Simulation summary

At the r²SCAN level, Al_Mo at the coincidence interface of tetragonal MoSi$_2$(110) with elemental Ti(0001) (one impurity atom per 0.71 nm², near-coincidence match of 4:9 surface cells, in-plane rotation 0.1°, misfit accommodated by straining the titanium 2.8% and 2.5%) (remark: not checked against measurements; an idealized interface, with no sites tried inside the Ti) shows an E$_{seg}$,min (from a substitutional site in bulk MoSi$_2$, negative if bound) of -2.53 eV.
At the r²SCAN level, substitutional As on the Si sublattice at the (211) twin boundary in C11b MoSi$_2$ (Si substitutional site, 2.5 Å off the boundary plane, 1 solute/0.85 nm²) (remark: not checked against measurements) shows a segregation energy relative to a substitutional site in bulk MoSi$_2$ (negative = favorable segregation) of -0.12 eV.
At the r²SCAN level, Al in place of Mo at the CSL interface of tetragonal MoSi$_2$(110) with body-centered cubic Ta(110) (one impurity atom per 1.06 nm², near-coincidence match of 3:7 surface cells, in-plane rotation 24.7°, misfit accommodated by straining the tantalum 1.4% and -3.1%) (remark: not checked against measurements; an idealized interface, with no sites tried inside the Ta) shows an E$_{seg}$,min (from a substitutional site in bulk MoSi$_2$, negative if bound) of -1.94 eV.
According to RPBE, aluminum on Si sites in the tetragonal MoSi$_2$(110) / N-terminated TiN(111) coincidence interface (one solute atom per 0.71 nm², with TiN strained 0.9% and 0.6% to fit a 4:9 surface-cell match at 0.1° rotation) (remark: not checked against measurements; an idealized interface, with no sites tried inside the TiN) has an E$_{seg}$,min (from a substitutional site in bulk MoSi$_2$, negative if bound) of -0.66 eV.
At the r²SCAN level, S substituting for Si at the coincidence interface of tetragonal MoSi$_2$(110) with N-terminated WC-type TaN(0001) (one solute atom per 0.71 nm², with TaN strained 2.8% and 2.5% to fit a 4:9 surface-cell match at 0.1° rotation) (remark: not checked against measurements; an idealized interface, with no sites tried inside the TaN) shows an E$_{seg}$,min (from a substitutional site in bulk MoSi$_2$, negative if bound) of -1.37 eV.
According to RPBE, Cu substituting for Si at the coincidence interface of tetragonal MoSi2(110) with β-Si3N4(0001) (one solute atom per 0.53 nm², matched at 3:1 surface cells, rotated by 29.9°, Si3N4 strained by 3.1% and 2.8%) (remark: not checked against measurements; an idealized interface, with no sites tried inside the Si3N4) has an E$_{seg}$,min (from a substitutional site in bulk MoSi$_2$, negative if bound) of 0.13 eV.